Simulation summary

DFT (r2SCAN) gives NiZr3Y3Te2 (P-62m) a density of states at the Fermi level of 0.66 per eV per atom.

DFT (r2SCAN) predicts that Zn2NbZr3 (Cmmm) has a σ_abs/V for a small spherical nanoparticle in water at λ = 400–700 nm of 13 μm²/μm³ and a σ_abs/V for a small spherical nanoparticle in water at λ = 700–1350 nm of 5.5 μm²/μm³.

hybrid DFT (HSE06) predicts that CrPbIO6 (P312) has a computed minimum direct energy gap of 3.35 eV and a computed SOC-corrected band gap of 3.19 eV.

DFT (r2SCAN) gives FeCr2V (F-43m) an interband contribution to ε2 at 3 eV of 18 and an interband contribution to ε2 at 5 eV of 11.